First-principles data

compound  symmetry  theory  result
IrPSe  Pmn21, no. 31  r2SCAN  shortest Ir–P bond length 2.34 Å; shortest P–Se bond length 2.36 Å
Sr3Pd4Ge2 (strontium palladium germanide)  C2/m, no. 12  r2SCAN  shortest Pd–Ge bond length 2.48 Å; shortest Sr–Pd bond length 3.07 Å
Tl2PdF6  P-3m1  r2SCAN  shortest Pd–F bond length 1.93 Å; shortest Tl–F bond length 2.89 Å
Nb2Mn21C6 (niobium manganese carbide)  Fm-3m, no. 225  r2SCAN  shortest Mn–C bond length 2.08 Å; shortest Mn–Mn bond length 2.44 Å; shortest Nb–Mn bond length 2.54 Å
CaMo2O9P2  Pnma, no. 62  r2SCAN+U  shortest P–O bond length 1.50 Å; shortest Mo–O bond length 2.02 Å; shortest Ca–O bond length 2.39 Å
Au5Zn4Ge (gold zinc germanide)  P4/mmm, no. 123  r2SCAN  shortest Au–Zn bond length 2.73 Å; shortest Au–Ge bond length 2.91 Å
RbCeAgS3 (rubidium cerium silver sulfide)  Cmcm, no. 63  r2SCAN+rVV10  shortest Ag–S bond length 2.48 Å; shortest Ce–S bond length 2.76 Å; shortest Rb–S bond length 3.31 Å
intermetallic MgTiCo4  F-43m, no. 216  r2SCAN  shortest Co–Co bond length 2.37 Å; shortest Mg–Co bond length 2.79 Å; shortest Ti–Co bond length 2.79 Å
Cs3Ba2USe6 (cesium barium uranium selenide)  C2/m, no. 12  r2SCAN+rVV10  shortest U–Se bond length 2.79 Å; shortest Ba–Se bond length 3.25 Å; shortest Cs–Se bond length 3.54 Å
intermetallic Sc2MnNiGa4  Amm2, no. 38  r2SCAN  shortest Ga–Ga bond length 2.46 Å; shortest Ni–Ga bond length 2.47 Å; shortest Mn–Ga bond length 2.52 Å; shortest Sc–Ni bond length 2.77 Å; shortest Sc–Mn bond length 2.79 Å
gibbsite (alumina trihydrate)  -  r2SCAN+rVV10  shortest O–H bond length 0.97 Å; shortest Al–O bond length 1.82 Å
Tl3Ba2NpTe6 (thallium barium neptunium telluride)  C2/m, no. 12  r2SCAN+rVV10  shortest Np–Te bond length 3.05 Å; shortest Tl–Te bond length 3.30 Å; shortest Ba–Te bond length 3.44 Å
intermetallic SrMgAl  C2/m, no. 12  r2SCAN  shortest Al–Al bond length 2.67 Å; shortest Mg–Al bond length 2.91 Å; shortest Sr–Al bond length 3.45 Å
CsPOS2  Immm, no. 71  r2SCAN+rVV10  shortest P–O bond length 1.67 Å; shortest P–S bond length 1.95 Å; shortest Cs–S bond length 3.64 Å
Fe2VCl8 (iron vanadium chloride)  C2/m, no. 12  r2SCAN+U+rVV10  shortest Fe–Cl bond length 2.15 Å; shortest V–Cl bond length 2.45 Å
intermetallic La2Cu7Ga3  P2/m, no. 10  r2SCAN  shortest Cu–Ga bond length 2.53 Å; shortest Cu–Cu bond length 2.54 Å; shortest La–Cu bond length 2.98 Å
intermetallic Mn3Pt  Pmmn, no. 59  r2SCAN  shortest Mn–Mn bond length 2.69 Å; shortest Mn–Pt bond length 2.70 Å
intermetallic LaY5Mg4  P4/mmm, no. 123  r2SCAN  shortest Y–Mg bond length 3.30 Å; shortest La–Y bond length 3.68 Å
K3SrMn2Cl9 (potassium strontium manganese chloride)  P-3m1, no. 164  r2SCAN+U+rVV10  shortest Mn–Cl bond length 2.47 Å; shortest Sr–Cl bond length 2.80 Å; shortest K–Cl bond length 3.29 Å
PtAl6Ge2 (platinum aluminum germanide)  P-62m, no. 189  r2SCAN  shortest Al–Ge bond length 2.54 Å; shortest Pt–Al bond length 2.57 Å
Na2YF6 (sodium yttrium fluoride)  P-62m, no. 189  r2SCAN  shortest Y–F bond length 2.26 Å; shortest Na–F bond length 2.28 Å
NaCuPtO4 (sodium copper platinum oxide)  C2/m, no. 12  r2SCAN+U  shortest Cu–O bond length 1.87 Å; shortest Pt–O bond length 1.98 Å; shortest Na–O bond length 2.17 Å
Rh2GeSi  P21/m, no. 11  r2SCAN  shortest Rh–Si bond length 2.41 Å; shortest Rh–Ge bond length 2.48 Å
Ni4InSe8 (nickel indium selenide)  F-43m, no. 216  r2SCAN  shortest Ni–Se bond length 2.39 Å; shortest In–Se bond length 2.55 Å